Computed values

Q: What does MACE-MPA-0+D3(BJ) (machine-learned potential) give for Bi2 Sc2 Se3 Te3 [Cm] (at 1.5 GPa)?
A: The volume per atom is 25.7 Å3/atom.

Task: estimate the revPBE result for the gadolinium aluminum germanide Gd3AlGe [Pm-3m].
Answer: net spin moment 4.33 μ_B/atom